Within LDA, V6RhPd (Pm-3) is found to have a D(E) averaged from about 0.2 eV below to about 0.2 eV above E_F of 1.179 states/eV per atom.

Hf2OBr5 (I4/mmm) was studied in SCAN+rVV10, where its D(E) averaged from about 0.2 eV below to about 0.2 eV above E_F equals 0.339 states/eV per atom.

Within WC, IrSi (iridium monosilicide) (P21/c) is found to have a D(E) averaged from about 0.2 eV below to about 0.2 eV above E_F of 0.107 states/eV per atom.

Ge3Si4C3 (Cm) (under 8 GPa) was studied in GGA-PBEsol (remark: doubtful: the k-mesh, or the interpolation on it, may be too coarse), where its D(E) averaged from about 0.2 eV below to about 0.2 eV above E_F equals 0.125 states/eV per atom.

Pb2MgZnTe4 (Pmmm) was studied in HSEsol, where its D(E) averaged from about 0.2 eV below to about 0.2 eV above E_F equals 0.150 states/eV per atom.

Y3NiZn2Al3 (P-62m) (+1% uniaxial strain along [0001]) was studied in LAK, where its D(E) averaged from about 0.2 eV below to about 0.2 eV above E_F equals 0.592 states/eV per atom.

Ru2Ir4CoCu (C222) was studied in r²SCAN, where its D(E) averaged from about 0.2 eV below to about 0.2 eV above E_F equals 1.020 states/eV per atom, its DOS spin polarization near E_F equals -3.14 % and its largest local magnetic moment (spin contribution) equals 1.841 Bohr magnetons.

Sr2CuMn3P4 (P-4m2) was studied in SOGGA11, where its D(E) averaged from about 0.2 eV below to about 0.2 eV above E_F equals 0.864 states/eV per atom, its DOS spin polarization near E_F equals -66.29 % and its largest local magnetic moment (spin contribution) equals 3.838 Bohr magnetons.

beta-Sn (I41/amd) (+2.25% shear strain between [110] and [001]) was studied in r²SCAN, where its D(E) averaged from about 0.2 eV below to about 0.2 eV above E_F equals 0.444 states/eV per atom, its average Fermi velocity equals 13.20 10⁵ m/s, its strain energy per atom equals 0.996 meV/atom and its τ_shear equals 0.547 GPa.

Within WC, UCoGa5 (P4/mmm) (under uniaxial strain of +3% in the [001] direction, other dimensions fixed) is found to have a D(E) averaged from about 0.2 eV below to about 0.2 eV above E_F of 0.778 states/eV per atom.

Within HISS, FeCo2Ni (I-4m2) (+0.8% biaxial strain parallel to (001)) (remark: doubtful: the cells may be in different spin or electronic states, so their differences needn't come from the stated change) is found to have a D(E) averaged from about 0.2 eV below to about 0.2 eV above E_F of 0.361 states/eV per atom, a DOS spin polarization near E_F of -45.75 % and a largest local magnetic moment (spin contribution) of 3.411 Bohr magnetons.

CuPtNi2Al2 (Amm2) (under uniaxial strain of -1.6% in the [001] direction) was studied in HSE, where its D(E) averaged from about 0.2 eV below to about 0.2 eV above E_F equals 0.280 states/eV per atom, its strain energy per atom equals 1.448 meV/atom and its tension-positive uniaxial stress equals -2.290 GPa.

Cu2HgPbS4 (I-42m) was studied in r²SCAN, where its D(E) averaged from about 0.2 eV below to about 0.2 eV above E_F equals 0.234 states/eV per atom.

Within SOGGA, MoIrNi (P21/m) is found to have a D(E) averaged from about 0.2 eV below to about 0.2 eV above E_F of 0.768 states/eV per atom.

Within r²SCAN+SOC, Ta2WGe2 (P4/mbm) (-1.5% biaxial strain parallel to (001)) is found to have a D(E) averaged from about 0.2 eV below to about 0.2 eV above E_F of 0.483 states/eV per atom, a strain energy per atom of 7.897 meV/atom and an average in-plane stress (tensile positive) of -5.310 GPa.

Within PBEsol+U, infinite-layer LaNiO2 (under 15 GPa) is found to have a D(E) averaged from about 0.2 eV below to about 0.2 eV above E_F of 0.114 states/eV per atom, a DOS spin polarization near E_F of 46.63 % and a largest local magnetic moment (spin contribution) of 0.930 Bohr magnetons.